DFT results

Ni₂PtCo₃Fe₄ (Amm2)
functional: DFT (PBEsol)
DOS near E_F (about ±0.4 eV): 1.122 states/eV per atom
spin polarisation near the Fermi level: -26.38 %
max. atomic spin moment m_s: 2.720 Bohr magnetons

Ga₉Cu₂Y₃ (C2/m), lead atom occupying a gallium lattice site (PbGa) (6-fold site), 1 of 18 replaced
functional: r2SCAN meta-GGA
DOS near E_F (about ±0.4 eV): 0.288 states/eV per atom

Ga₄RhSc₅ (P4/mmm)
functional: PBEsol+DMFT
largest lasting magnetic moment of any d shell in the paramagnetic regime: 0.065 Bohr magnetons
largest instantaneous d-shell magnetic moment: 1.212 Bohr magnetons
quasi-particle mass in units of the bare band mass: 1.019

CuAuSrSi₂(100) (I4̄m2), 8.5 Å thick layer
functional: DFT (PBEsol)
workfunction: 3.91 eV